## molybdenum dioxide (Fm3̄m)
HISS results
maximum spin magnetic moment on a single atom: 1.478 Bohr magnetons

## GdSI, P substituting for S in a sheet, 1 in 12
DFT (r2SCAN) results
maximum spin magnetic moment on a single atom: 7.020 Bohr magnetons